Relaxed structures from a DFT study of Pb on Sc's site in ScAl7N8 (Cm)

They can include metastable forms and reference structures, such as a clean host or a free molecule. Learned potentials proposed many of the starting structures, and made any amorphous part.

A periodic cell (Al28N32PbSc3, charge +1), relaxed in r2SCAN:
64
Lattice="-5.0116 6.3218 5.4805 5.0116 6.3218 -5.4805 -5.0257 6.3218 -5.484" pbc="T T T"
Al 0.028 11.04 -8.185
N -0.642 9.481 -7.428
Al -2.522 9.48 -7.325
Al -2.45 12.643 -7.305
N -0.53 12.643 -7.312
Al -2.522 15.806 -7.325
N -2.848 6.321 -5.478
Al 0.039 6.321 -5.453
N 1.981 6.322 -5.464
Al -4.983 9.514 -5.468
N -3.039 9.473 -5.464
Sc -0.012 9.487 -5.493
N 2.056 9.487 -5.483
N -2.96 12.644 -5.483
Al -4.984 15.773 -5.468
N -3.039 15.814 -5.464
N -0.563 7.81 -4.493
Al -2.429 7.918 -4.516
Al 2.5 7.923 -4.531
N -5.633 8.038 -4.472
N -5.613 10.969 -4.494
Al -2.475 11.08 -4.541
N -0.593 11.156 -4.499
Al -2.475 14.207 -4.541
N -5.613 14.318 -4.494
N -5.633 17.249 -4.471
Al 0.035 11.053 -2.76
N -3.081 4.729 -2.731
Al 0.032 4.763 -2.724
N 1.934 4.753 -2.716
Al -4.983 7.925 -2.705
N -3.081 7.915 -2.731
Al 0.032 7.879 -2.724
N 1.934 7.89 -2.716
Al -4.987 11.039 -2.74
N -3.084 11.044 -2.73
Al -4.987 14.248 -2.74
N -3.084 14.243 -2.73
N -0.658 12.643 -1.999
N -0.63 6.321 -1.934
N -5.654 9.484 -1.947
Al -7.418 12.643 -1.865
Al -2.442 3.158 -1.825
N -0.524 3.156 -1.821
Al -2.51 6.322 -1.841
Al -2.442 9.485 -1.825
N -0.524 9.486 -1.821
N -5.519 12.643 -1.825
Al -2.566 12.643 -1.849
Al -4.984 6.321 0.024
N -3.034 6.322 0.014
Sc -0.008 6.322 0.003
Sc -5.024 9.478 -0.012
N -2.956 9.478 -0.003
Pb -9.995 12.643 -0.019
Al -2.468 4.729 0.94
Al -2.468 7.914 0.94
Al -2.512 11.042 0.949
N -5.605 7.808 0.982
Al -7.441 11.046 0.965
N -5.575 11.154 0.988
Al -4.977 7.911 2.72
N -3.077 4.762 2.761
N -3.077 7.881 2.761

A periodic cell (Al28N32PbSc3, charge -1), relaxed in r2SCAN with forces of up to 0.47 eV/Å left:
64
Lattice="-5.0116 6.3218 5.4805 5.0116 6.3218 -5.4805 -5.0257 6.3218 -5.484" pbc="T T T"
Al -0.023 11.041 -8.222
N -0.666 9.467 -7.422
Al -2.542 9.469 -7.316
Al -2.458 12.644 -7.29
N -0.544 12.644 -7.298
Al -2.542 15.82 -7.316
Al -0.227 6.322 -5.451
N 1.838 6.321 -5.464
N -3.068 9.46 -5.456
Sc -0.005 9.508 -5.5
N 2.04 9.499 -5.496
N -2.974 12.645 -5.469
N -3.068 15.83 -5.456
Al -5.039 9.457 -5.441
Al -5.04 15.831 -5.442
Al -2.38 7.912 -4.521
Al 2.443 7.892 -4.538
N -5.634 10.967 -4.515
Al -2.49 11.071 -4.535
N -0.612 11.157 -4.511
Al -2.489 14.218 -4.535
N -5.634 14.321 -4.515
N -0.501 7.91 -4.421
N -5.747 8.06 -4.437
N -5.747 17.228 -4.437
Al -4.993 11.027 -2.77
Al -4.993 14.263 -2.77
N -3.106 4.734 -2.744
Al 0.035 4.741 -2.68
N 1.919 4.758 -2.675
Al -5.034 7.925 -2.742
N -3.106 7.911 -2.744
Al 0.035 7.903 -2.68
N 1.92 7.887 -2.676
N -3.107 11.014 -2.74
Al -0.018 11.097 -2.741
N -3.107 14.273 -2.74
N -0.785 12.644 -2.056
N -5.468 12.644 -1.954
N -0.658 6.322 -1.931
N -5.678 9.5 -1.943
Al -7.372 12.644 -1.871
N -0.545 3.141 -1.803
Al -2.458 3.164 -1.828
Al -2.541 6.323 -1.85
Al -2.458 9.48 -1.828
N -0.544 9.502 -1.804
Al -2.628 12.643 -1.828
Al -5.007 6.322 0.027
N -3.058 6.323 0.011
Sc -0.023 6.323 0.006
Sc -5.017 9.458 -0.02
N -2.973 9.466 -0.016
Pb -9.875 12.643 -0.025
N -7.298 12.645 -0.016
Al -2.487 4.726 0.938
Al -2.486 7.919 0.938
Al -2.568 11.072 0.944
N -5.623 7.809 0.97
Al -7.392 11.055 0.959
N -5.513 11.056 1.059
Al -5.03 7.869 2.74
N -3.103 4.771 2.755
N -3.103 7.874 2.756

A periodic cell (Al28N32PbSc3, charge -3), relaxed in r2SCAN with forces of up to 0.14 eV/Å left:
64
Lattice="-5.0116 6.3218 5.4805 5.0116 6.3218 -5.4805 -5.0257 6.3218 -5.484" pbc="T T T"
Al -0.029 10.983 -8.259
N -0.652 9.453 -7.358
N -0.527 12.624 -7.358
Al -2.527 9.463 -7.299
Al -2.441 12.655 -7.315
N -2.258 6.388 -5.464
Al -5.015 9.469 -5.46
N 2.088 9.495 -5.516
N -2.885 12.61 -5.491
Al -0.016 12.642 -5.5
N -2.875 15.911 -5.473
Al -0.179 6.36 -5.396
N -3.043 9.459 -5.447
Sc 0.041 9.489 -5.442
Al 2.51 7.881 -4.576
N -5.607 10.976 -4.554
Al -2.472 11.07 -4.55
Al -2.499 14.234 -4.609
Al -2.321 7.942 -4.472
N -5.662 7.996 -4.523
N -0.591 11.167 -4.542
N -5.736 17.074 -4.471
N -5.778 14.269 -4.375
N -0.441 7.924 -4.312
N -3.121 4.727 -2.763
Al -5.022 7.914 -2.792
N 2.024 7.893 -2.751
N -3.133 11.045 -2.775
Al -5.002 11.05 -2.815
Al -0.024 11.147 -2.775
N -3.126 14.283 -2.782
Al 0.049 4.743 -2.68
N 1.941 4.745 -2.681
N -3.11 7.916 -2.74
Al -5.022 14.245 -2.736
Al 0.104 7.94 -2.445
N -0.807 12.686 -2.092
N -0.719 6.247 -1.965
N -5.647 9.494 -2.015
Al -2.455 3.171 -1.86
Al -2.556 6.312 -1.858
Al -7.522 9.499 -1.867
N -0.641 9.655 -1.886
N -5.46 12.629 -1.891
Al -2.638 12.652 -1.865
N -0.545 3.144 -1.826
Al -2.495 9.516 -1.844
Al -7.37 12.657 -1.846
Sc 0.025 6.482 -0.072
Al 0.046 9.252 -0.091
Sc -5.103 9.486 -0.052
Pb -9.828 12.5 -0.079
N -3.096 6.314 -0.006
N -3.046 9.445 -0.038
N -3.116 12.631 -0.003
Al -2.44 4.747 0.91
N -5.607 7.809 0.947
Al -2.55 11.014 0.921
Al -2.56 7.906 0.955
Al -7.341 11.111 0.971
N -5.464 11.095 1.06
N -3.086 4.791 2.735
Al -5.044 7.889 2.726
N -3.14 7.876 2.793

A periodic cell (Al28N32PbSc3, charge -3, atomic moments summing to 0.9 μB), relaxed in r2SCAN:
64
Lattice="-5.0116 6.3218 5.4805 5.0116 6.3218 -5.4805 -5.0257 6.3218 -5.484" pbc="T T T"
Al 0.001 11.077 -8.263
N -0.638 9.481 -7.429
Al -2.509 9.48 -7.33
Al -2.446 12.643 -7.278
N -0.535 12.643 -7.267
Al -0.201 6.321 -5.46
N 1.809 6.322 -5.469
Al -4.998 9.368 -5.457
N -2.997 9.487 -5.458
Sc -0.031 9.51 -5.491
N 2.008 9.496 -5.511
Sc -5.02 12.643 -5.473
N -2.945 12.643 -5.451
N -2.997 15.8 -5.458
Al -4.998 15.918 -5.457
N -5.6 10.941 -4.559
N -5.6 14.345 -4.56
Al -2.4 7.882 -4.538
Al 2.418 7.891 -4.535
Al -2.446 11.079 -4.514
N -0.569 11.163 -4.478
Al -2.446 14.208 -4.514
N -0.493 7.909 -4.406
N -5.829 8.107 -4.397
N -5.83 17.18 -4.397
Al -5.011 7.888 -2.782
Al -4.992 11.006 -2.801
Al -4.992 14.281 -2.801
N -3.074 4.726 -2.724
Al 0.025 4.736 -2.667
N 1.903 4.768 -2.654
N -3.074 7.917 -2.724
Al 0.025 7.907 -2.667
N 1.903 7.875 -2.654
N -3.115 11.003 -2.746
Al 0.012 11.123 -2.666
N -3.115 14.284 -2.746
N -0.853 12.643 -2.101
N -5.447 12.643 -2.018
N -0.649 6.321 -1.917
N -5.65 9.484 -1.948
Al -7.368 12.643 -1.898
N -0.547 3.145 -1.804
Al -2.454 3.156 -1.825
Al -2.525 6.321 -1.847
Al -7.521 9.485 -1.849
Al -2.453 9.486 -1.825
N -0.547 9.498 -1.804
Al -2.644 12.643 -1.831
N -7.149 12.643 -0.066
N -3.025 6.322 0.015
Sc -5.042 9.454 -0.01
N -3.003 9.469 -0.031
Pb -9.648 12.644 -0.013
Al -4.975 6.321 0.053
Al -2.453 4.697 0.914
Al -2.453 7.946 0.914
Al -7.412 11.083 0.942
Al -2.594 11.074 0.945
N -5.58 7.801 1.003
N -5.504 11.056 1.074
N -3.058 4.748 2.72
N -3.058 7.895 2.72
Al -4.999 7.841 2.815

A periodic cell (Al28N32PbSc3, charge -2, atomic moments summing to 0.5 μB), relaxed in r2SCAN with forces of up to 0.22 eV/Å left:
64
Lattice="-5.0116 6.3218 5.4805 5.0116 6.3218 -5.4805 -5.0257 6.3218 -5.484" pbc="T T T"
Al -0.017 11.046 -8.217
N -0.652 9.465 -7.414
Al -2.526 9.47 -7.322
Al -2.45 12.645 -7.292
N -0.534 12.646 -7.289
Al -0.218 6.315 -5.472
N 1.823 6.322 -5.477
N -3.041 9.467 -5.464
Sc -0.027 9.509 -5.479
N 2.016 9.504 -5.524
N -2.952 12.64 -5.468
N -3.01 15.797 -5.469
Al -5.001 15.917 -5.479
Al -5.026 9.423 -5.448
Al -2.422 7.867 -4.557
N -5.607 10.971 -4.555
N -5.608 14.364 -4.551
Al 2.431 7.895 -4.549
Al -2.463 11.071 -4.53
N -0.586 11.168 -4.473
Al -2.459 14.209 -4.539
N -0.515 7.895 -4.429
N -5.802 8.093 -4.434
N -5.779 17.225 -4.392
N -3.095 4.735 -2.767
Al -5.031 7.915 -2.783
N -3.101 7.906 -2.752
Al -4.98 11.025 -2.803
Al -4.984 14.278 -2.8
N -3.103 14.282 -2.758
Al 0.04 4.738 -2.678
N 1.918 4.759 -2.668
Al 0.025 7.897 -2.692
N 1.909 7.879 -2.676
N -3.096 11.019 -2.746
Al 0.016 11.117 -2.665
N -0.794 12.691 -2.066
N -5.655 9.503 -1.963
N -5.444 12.65 -2.001
Al -2.532 6.324 -1.865
N -0.655 6.315 -1.936
Al -7.531 9.491 -1.86
Al -7.349 12.623 -1.911
N -0.543 3.147 -1.812
Al -2.458 3.166 -1.841
Al -2.456 9.474 -1.842
N -0.56 9.48 -1.826
Al -2.622 12.656 -1.833
Pb -9.746 12.548 -0.075
N -7.221 12.61 -0.066
Al -4.984 6.316 0.037
N -3.035 6.327 -0.002
Sc -0.004 6.343 -0.003
Sc -5.017 9.454 -0.037
N -2.975 9.474 -0.028
Al -2.46 4.712 0.904
Al -2.459 7.936 0.918
Al -7.37 11.04 0.928
Al -2.579 11.08 0.943
N -5.593 7.807 0.967
N -5.489 11.044 1.06
N -3.06 4.753 2.706
Al -5.016 7.882 2.74
N -3.083 7.876 2.739

A periodic cell (Al28N32PbSc3, atomic moments summing to 0.7 μB), relaxed in r2SCAN with forces of up to 0.22 eV/Å left:
64
Lattice="-5.0116 6.3218 5.4805 5.0116 6.3218 -5.4805 -5.0257 6.3218 -5.484" pbc="T T T"
Al 0.018 11.041 -8.199
N -0.644 9.476 -7.418
Al -2.522 9.481 -7.318
Al -2.441 12.647 -7.297
N -0.525 12.648 -7.306
N -2.664 6.325 -5.479
N 1.942 6.326 -5.463
Al -4.998 9.493 -5.451
N -3.043 9.474 -5.459
Sc 0.001 9.49 -5.494
N 2.059 9.494 -5.486
Sc -5.024 12.648 -5.483
N -2.951 12.647 -5.474
Al -4.997 15.803 -5.451
N -3.042 15.82 -5.458
Al -0.021 6.326 -5.45
N -0.536 7.839 -4.466
Al -2.409 7.915 -4.518
Al 2.5 7.918 -4.528
N -5.612 10.982 -4.502
Al -2.468 11.078 -4.537
N -0.588 11.152 -4.512
Al -2.468 14.216 -4.537
N -5.611 14.314 -4.502
N -5.672 8.073 -4.439
N -5.671 17.223 -4.44
Al 0.023 11.077 -2.755
N -3.08 4.733 -2.73
Al 0.04 4.76 -2.708
N 1.935 4.761 -2.699
Al -4.993 7.932 -2.719
N -3.079 7.919 -2.73
Al 0.041 7.89 -2.708
N 1.935 7.891 -2.698
Al -4.985 11.038 -2.75
N -3.091 11.034 -2.733
Al -4.985 14.257 -2.749
N -3.091 14.261 -2.733
N -0.719 12.647 -2.074
N -0.635 6.325 -1.933
N -5.654 9.497 -1.936
Al -7.398 12.647 -1.858
N -5.494 12.647 -1.857
Al -2.44 3.163 -1.824
N -0.524 3.157 -1.815
Al -2.515 6.325 -1.84
Al -7.532 9.492 -1.836
Al -2.438 9.488 -1.824
N -0.522 9.494 -1.816
Al -2.577 12.647 -1.849
Al -4.988 6.326 0.025
N -3.038 6.327 0.015
Sc -5.009 9.482 -0.012
N -2.951 9.479 -0.007
Pb -9.951 12.65 -0.035
Al -2.466 4.733 0.939
Al -2.465 7.919 0.94
N -5.6 7.821 0.969
Al -7.42 11.057 0.963
N -5.547 11.133 1.014
Al -2.511 11.056 0.951
Al -4.989 7.896 2.727
N -3.076 4.766 2.758
N -3.076 7.884 2.758

A periodic cell (Al56N64PbSc7, charge +1), relaxed in r2SCAN:
128
Lattice="-10.0372 -6.3218 -0.0035 10.0372 -6.3218 0.0035 0.0141 -6.3218 10.9645" pbc="T T T"
Al 0.042 -9.451 0.018
N 1.986 -9.493 0.019
N -7.862 -6.322 -0.001
Al -4.956 -6.322 0.026
N -3.016 -6.322 0.014
N 2.069 -6.322 0.002
Al 5.03 -6.322 0.03
N 6.99 -6.322 0.02
Al 0.043 -3.193 0.017
N 1.986 -3.151 0.018
Al -2.465 -7.916 0.948
Al -2.465 -4.727 0.948
Al -2.518 -11.043 0.951
Al 2.601 -11.047 0.967
N -0.611 -10.925 1.015
N -0.581 -7.997 0.992
Al -7.436 -7.919 0.964
Al 2.553 -7.886 0.951
Al 7.52 -7.922 0.954
N -5.575 -7.809 0.987
N 4.436 -7.812 0.991
N -5.575 -4.834 0.986
Al 2.553 -4.757 0.951
N 4.436 -4.831 0.99
N -0.581 -4.646 0.992
N -0.611 -1.72 1.015
N -8.095 -7.914 2.747
Al -4.994 -11.081 2.751
N -3.084 -11.078 2.76
N 1.942 -11.051 2.751
Al 0.042 -11.038 2.782
Al -9.996 -7.926 2.778
Al -4.973 -7.883 2.753
N -3.071 -7.887 2.758
Al 0.034 -7.917 2.751
N 1.941 -7.917 2.759
Al 5.043 -7.884 2.755
N 6.953 -7.887 2.763
Al -4.974 -4.759 2.753
N -3.071 -4.756 2.757
Al 0.034 -4.726 2.751
N 1.941 -4.726 2.759
N -0.628 -9.483 3.541
N -5.64 -6.321 3.54
N 4.39 -6.321 3.549
N -0.628 -3.16 3.541
Al 2.521 -12.644 3.644
Al -2.513 -9.481 3.643
Al 7.524 -9.484 3.646
Al 2.509 -6.322 3.646
Al -2.441 -12.643 3.66
N -0.518 -12.643 3.655
Al -7.45 -9.486 3.659
N -5.536 -9.48 3.662
Al 2.587 -9.479 3.662
N 4.501 -9.484 3.665
Al -2.432 -6.322 3.659
N -0.514 -6.321 3.665
N -2.94 -12.644 5.481
Al 0.044 -12.644 5.513
N 1.994 -12.644 5.495
Sc 5.018 -12.644 5.482
N -7.969 -9.485 5.478
Al -4.977 -9.481 5.51
N -3.023 -9.483 5.497
Sc -0.002 -9.48 5.479
N 2.069 -9.48 5.481
Al 5.061 -9.484 5.513
N 7.015 -9.482 5.501
N -2.948 -6.322 5.48
Al 0.04 -6.322 5.51
N 1.991 -6.322 5.503
Sc 5.024 -6.322 5.482
Sc -0.003 -3.164 5.479
Al -2.455 -14.21 6.425
Al 2.558 -14.24 6.426
Al -2.455 -11.077 6.425
Al 7.57 -11.078 6.428
Al -7.473 -11.049 6.42
Al 2.558 -11.047 6.426
Al -2.467 -7.887 6.424
Al 2.565 -7.917 6.423
N -0.57 -14.132 6.468
N -0.57 -11.155 6.468
N -5.592 -10.969 6.47
N 4.44 -10.969 6.47
N -5.597 -7.996 6.466
N 4.445 -7.995 6.472
N -0.582 -7.805 6.473
N -0.582 -4.838 6.473
Al -4.963 -14.248 8.223
N -3.06 -14.24 8.237
Al 0.044 -14.203 8.227
N 1.95 -14.214 8.24
Al -9.989 -11.056 8.204
N -8.089 -11.087 8.242
Al 0.044 -11.085 8.226
N 1.951 -11.075 8.239
Al -4.963 -11.04 8.223
N -3.059 -11.047 8.237
Al 5.049 -11.042 8.227
N 6.959 -11.046 8.241
Al -4.988 -7.924 8.223
N -3.078 -7.92 8.236
Al 0.049 -7.91 8.207
N 1.948 -7.88 8.245
N -0.61 -12.644 9.026
N -5.636 -9.487 9.023
N 4.401 -9.479 9.027
N -0.649 -6.322 8.974
Al -2.431 -15.805 9.137
N -0.509 -15.81 9.147
Al 2.524 -15.805 9.121
Al -7.396 -12.644 9.1
N -5.503 -12.644 9.141
Al -2.492 -12.644 9.119
Al 2.588 -12.644 9.139
N 4.507 -12.644 9.145
Al 7.475 -12.644 9.12
Al -2.431 -9.483 9.137
N -0.508 -9.477 9.147
Al 2.524 -9.483 9.121
N -2.938 -15.803 10.961
Pb -9.982 -12.644 10.952
Sc 0.008 -12.644 10.96
Sc -5.007 -9.479 10.953
N -2.938 -9.484 10.961
Sc 5.031 -9.486 10.956

A periodic cell (Al56N64PbSc7, charge -1), relaxed in r2SCAN with forces of up to 0.11 eV/Å left:
128
Lattice="-10.0372 -6.3218 -0.0035 10.0372 -6.3218 0.0035 0.0141 -6.3218 10.9645" pbc="T T T"
Al 0.011 -9.486 0.044
N 1.982 -9.499 0.026
Al -5.204 -6.322 0.026
N -3.06 -6.322 0.017
N 2.05 -6.322 0.004
Al 5.02 -6.322 0.041
N 6.948 -6.322 0.021
Al 0.011 -3.158 0.044
N 1.982 -3.145 0.026
Al -2.496 -11.057 0.948
Al -2.501 -7.905 0.938
Al 2.537 -7.893 0.949
Al 2.537 -4.751 0.949
Al -2.501 -4.739 0.938
Al 2.68 -11.05 0.963
N -0.597 -7.987 0.995
Al -7.357 -7.916 0.96
N -5.473 -7.912 1.044
Al 7.541 -7.908 0.951
N 4.415 -7.803 1.004
N 4.415 -4.84 1.003
N -5.474 -4.731 1.044
N -0.597 -4.656 0.995
N -0.667 -10.891 1.053
N -0.666 -1.751 1.052
N 1.956 -11.054 2.743
Al -10.001 -7.923 2.746
N -8.081 -7.912 2.739
Al 0.024 -7.922 2.749
Al 0.024 -4.721 2.749
Al -5 -11.08 2.756
N -3.099 -11.08 2.77
Al 0.037 -11.042 2.75
Al -4.932 -7.9 2.784
N -3.038 -7.89 2.785
N 1.936 -7.921 2.762
Al 5.037 -7.885 2.76
N 6.939 -7.886 2.773
N -3.038 -4.754 2.785
Al -4.932 -4.744 2.784
N 1.936 -4.723 2.762
N -5.623 -6.322 3.545
Al 2.529 -12.644 3.633
Al -2.491 -9.493 3.646
N -0.61 -9.484 3.563
Al 7.546 -9.473 3.649
Al 2.501 -6.322 3.644
N 4.381 -6.322 3.557
N -0.61 -3.159 3.562
Al -2.437 -12.644 3.655
N -0.514 -12.644 3.664
Al -7.45 -9.479 3.657
N -5.535 -9.484 3.68
Al 2.588 -9.486 3.66
N 4.502 -9.481 3.684
Al -2.411 -6.322 3.673
N -0.501 -6.322 3.669
Sc 0.01 -15.801 5.486
N -2.937 -12.644 5.482
Al 0.047 -12.644 5.508
N 2 -12.644 5.494
Sc 5.023 -12.644 5.487
N -7.96 -9.481 5.48
Al -4.972 -9.481 5.51
N -3.018 -9.483 5.501
Sc 0.011 -9.487 5.486
N 2.077 -9.485 5.484
Al 5.065 -9.485 5.514
N 7.019 -9.483 5.504
N -2.941 -6.322 5.493
Al 0.044 -6.322 5.513
N 1.997 -6.322 5.503
Sc 5.026 -6.322 5.485
Al -2.445 -14.21 6.427
Al 2.555 -14.24 6.431
Al -2.445 -11.078 6.427
Al 7.58 -11.078 6.442
Al -7.472 -11.048 6.426
Al 2.556 -11.048 6.431
Al -2.457 -7.888 6.438
Al 2.566 -7.918 6.43
N -0.565 -14.127 6.471
N -0.565 -11.161 6.471
N -5.59 -10.962 6.455
N 4.436 -10.971 6.47
N -5.601 -7.995 6.466
N 4.447 -8.004 6.458
N -0.574 -7.817 6.455
N -0.573 -4.828 6.455
N -3.043 -14.256 8.228
Al 0.029 -14.205 8.238
N 1.941 -14.213 8.244
N -8.092 -11.095 8.237
Al 0.029 -11.083 8.238
N 1.941 -11.074 8.244
Al -4.941 -11.031 8.201
N -3.043 -11.032 8.228
Al 5.036 -11.037 8.231
N 6.932 -11.037 8.239
Al -5.001 -7.929 8.227
N -3.105 -7.929 8.235
Al 0.027 -7.87 8.223
N 1.945 -7.872 8.241
Al 5.096 -7.935 8.204
Al 0.028 -4.774 8.223
N -0.74 -6.322 8.896
N -5.426 -12.644 9.023
N -0.635 -12.644 9.025
N -5.653 -9.497 9.012
N 4.384 -9.469 9.016
Al -2.422 -15.814 9.138
N -0.505 -15.814 9.144
Al 2.506 -15.82 9.129
Al -7.332 -12.644 9.097
Al -2.539 -12.644 9.141
Al 2.574 -12.644 9.146
N 4.489 -12.644 9.147
Al 7.475 -12.644 9.125
Al -2.422 -9.474 9.138
N -0.505 -9.474 9.144
Al 2.506 -9.468 9.129
Sc 5.054 -15.767 10.945
Pb -9.8 -12.643 10.928
Sc 5.054 -9.521 10.945
N -2.934 -15.811 10.951
N -7.244 -12.644 10.955
Sc -0.02 -12.644 10.963
N -2.934 -9.477 10.951

A periodic cell (Al56N64PbSc7, atomic moments summing to 0.7 μB), relaxed in r2SCAN with forces of up to 0.11 eV/Å left:
128
Lattice="-10.0372 -6.3218 -0.0035 10.0372 -6.3218 0.0035 0.0141 -6.3218 10.9645" pbc="T T T"
Al 0.034 -9.468 0.032
N 1.991 -9.492 0.023
N -7.665 -6.322 0.002
Al -4.991 -6.322 0.027
N -3.03 -6.321 0.014
N 2.068 -6.322 0.001
Al 5.034 -6.322 0.034
N 6.979 -6.322 0.019
Al 0.034 -3.175 0.031
N 1.991 -3.151 0.023
Al -2.47 -7.915 0.943
Al -2.47 -4.728 0.943
Al 2.629 -11.054 0.966
Al -2.502 -11.045 0.952
N -0.641 -10.883 1.05
N -0.583 -7.986 0.99
Al -7.409 -7.911 0.963
Al 2.55 -7.888 0.95
Al 7.535 -7.92 0.955
N -5.536 -7.833 1.003
N 4.431 -7.808 0.997
N -5.536 -4.809 1.003
Al 2.55 -4.755 0.95
N 4.431 -4.835 0.997
N -0.583 -4.656 0.991
N -0.64 -1.759 1.047
N -8.087 -7.916 2.749
Al 0.031 -7.92 2.749
Al 0.031 -4.722 2.749
Al -4.995 -11.082 2.755
N -3.091 -11.079 2.767
Al 0.04 -11.037 2.77
N 1.95 -11.05 2.752
Al -9.997 -7.927 2.765
Al -4.957 -7.888 2.763
N -3.057 -7.889 2.765
N 1.94 -7.921 2.759
Al 5.042 -7.883 2.758
N 6.946 -7.886 2.77
Al -4.957 -4.756 2.763
N -3.057 -4.754 2.765
N 1.94 -4.723 2.759
N -5.633 -6.322 3.543
Al 2.521 -12.644 3.639
Al -2.502 -9.486 3.646
N -0.62 -9.479 3.557
Al 7.535 -9.479 3.649
Al 2.503 -6.322 3.642
N 4.384 -6.322 3.552
N -0.62 -3.164 3.556
Al -2.439 -12.643 3.66
N -0.516 -12.643 3.662
Al -7.449 -9.483 3.66
N -5.535 -9.481 3.666
Al 2.588 -9.482 3.663
N 4.503 -9.484 3.669
Al -2.423 -6.321 3.663
N -0.51 -6.321 3.659
Sc 0.008 -15.801 5.483
N -2.941 -12.644 5.484
Al 0.043 -12.644 5.512
N 1.996 -12.644 5.496
Sc 5.021 -12.644 5.484
N -7.96 -9.481 5.481
Al -4.977 -9.483 5.509
N -3.025 -9.485 5.499
Sc 0.009 -9.488 5.483
N 2.078 -9.485 5.484
Al 5.06 -9.483 5.513
N 7.012 -9.48 5.502
N -2.945 -6.322 5.483
Al 0.04 -6.322 5.503
N 1.994 -6.322 5.5
Sc 5.024 -6.322 5.481
Al -2.451 -14.21 6.426
Al 2.558 -14.238 6.432
Al -2.451 -11.077 6.426
Al 7.576 -11.076 6.43
Al -7.473 -11.049 6.423
Al 2.558 -11.049 6.432
Al -2.462 -7.889 6.426
Al 2.564 -7.917 6.426
N -0.569 -14.128 6.475
N -0.569 -11.16 6.474
N -5.591 -10.97 6.467
N 4.439 -10.97 6.469
N -5.599 -7.996 6.465
N 4.447 -7.996 6.47
N -0.577 -7.814 6.452
N -0.577 -4.83 6.452
Al -4.958 -14.249 8.219
N -3.056 -14.243 8.234
Al 0.039 -14.205 8.235
N 1.947 -14.214 8.246
N -8.09 -11.09 8.237
Al 0.039 -11.083 8.235
N 1.948 -11.074 8.245
Al -4.958 -11.039 8.219
N -3.056 -11.044 8.234
Al 5.043 -11.038 8.228
N 6.944 -11.038 8.235
Al -4.994 -7.928 8.224
N -3.093 -7.928 8.231
Al 0.037 -7.893 8.206
N 1.947 -7.877 8.24
Al 0.037 -4.752 8.207
N -0.708 -6.322 8.883
N -0.619 -12.644 9.027
N -5.643 -9.491 9.021
N 4.394 -9.475 9.024
Al -2.427 -15.808 9.136
N -0.508 -15.811 9.146
Al 2.515 -15.815 9.126
Al -7.377 -12.644 9.107
N -5.476 -12.644 9.114
Al -2.504 -12.644 9.124
Al 2.587 -12.644 9.141
N 4.503 -12.644 9.145
Al 7.475 -12.644 9.113
Al -2.427 -9.479 9.136
N -0.507 -9.477 9.146
Al 2.515 -9.473 9.126
Pb -9.919 -12.642 10.928
N -2.941 -15.802 10.955
Sc 5.035 -15.79 10.954
Sc 0.007 -12.643 10.961
N -2.941 -9.485 10.954
Sc 5.035 -9.497 10.955

A periodic cell (Al28N32PbSc3, charge +1), relaxed in HSE06 with forces of up to 0.16 eV/Å left:
64
Lattice="-5.0116 6.3218 5.4805 5.0116 6.3218 -5.4805 -5.0257 6.3218 -5.484" pbc="T T T"
Al 0.027 11.044 -8.192
N -0.635 9.486 -7.422
Al -2.518 9.482 -7.325
Al -2.449 12.643 -7.303
N -0.528 12.643 -7.307
N -2.87 6.322 -5.483
Al 0.027 6.321 -5.455
N 1.971 6.321 -5.466
Al -4.985 9.506 -5.466
N -3.039 9.475 -5.465
Sc -0.013 9.487 -5.492
N 2.049 9.484 -5.483
N -2.966 12.643 -5.482
Al -4.985 15.78 -5.466
N -3.038 15.812 -5.465
N -0.565 7.817 -4.496
Al -2.434 7.915 -4.519
Al 2.499 7.92 -4.531
N -5.632 8.021 -4.481
N -5.608 10.971 -4.501
Al -2.473 11.081 -4.539
N -0.588 11.15 -4.498
Al -2.473 14.205 -4.539
N -5.608 14.316 -4.501
N -5.632 17.265 -4.481
Al 0.036 11.058 -2.755
N -3.08 4.729 -2.731
Al 0.029 4.765 -2.727
N 1.934 4.754 -2.715
Al -4.985 7.92 -2.711
N -3.08 7.914 -2.731
Al 0.029 7.878 -2.727
N 1.934 7.889 -2.716
Al -4.988 11.034 -2.743
N -3.082 11.042 -2.728
N -3.082 14.244 -2.728
Al -4.987 14.253 -2.743
N -0.652 12.643 -1.977
N -0.628 6.321 -1.927
N -5.646 9.479 -1.941
Al -7.414 12.643 -1.865
Al -2.439 3.16 -1.823
N -0.52 3.157 -1.821
Al -2.51 6.321 -1.839
Al -7.53 9.483 -1.845
Al -2.439 9.483 -1.824
N -0.52 9.487 -1.821
N -5.515 12.643 -1.832
Al -2.565 12.643 -1.849
Al -4.985 6.322 0.029
N -3.033 6.321 0.016
Sc -0.009 6.322 0.004
Sc -5.025 9.478 -0.012
N -2.963 9.481 -0.003
Pb -9.998 12.644 -0.012
Al -2.466 4.726 0.939
Al -2.467 7.917 0.938
Al -2.513 11.045 0.949
N -5.6 7.815 0.983
Al -7.446 11.05 0.962
N -5.577 11.148 0.984
Al -4.976 7.907 2.725
N -3.073 4.761 2.76
N -3.073 7.882 2.76
